* FePd5 [#65]: r2SCAN meta-GGA density 11.16 g/cm3, energy relative to competing phases -4 meV atom⁻¹, crystal binding energy relative to isolated atoms 4.33 eV/atom, DOS(EF) 0.69 per eV per atom
* Ba3Mg4Ru2 [I4/mcm]: r2SCAN+rVV10 atomic volume 30.4 Å³/atom
* Ca4Ga6O12(O2) [#36]: HSE06 hybrid DFT net spin moment 0.00 μ_B/atom
* Sr6MgFe2WO14 [C2], neutral O vacancy, O-rich: r2SCAN+U formation enthalpy 0.83 eV
* Ba3Sr2Sc4NbO13 [#123]: r2SCAN meta-GGA surface energy for the energetically favored orientation and termination 0.44 J/m2, work function of the most stable termination of the lowest-energy surface 1.22 eV
* Cs4PtSn9 [#186]: r2SCAN+rVV10 net spin moment 0.00 μ_B/atom
* Rb2BeSiTe2Se2 [#15]: r2SCAN+rVV10 atomic volume 30.8 Å³/atom
* LiLaAg15Ga8Al7Se32 [#1]: HSEsol formation energy -0.71 eV/atom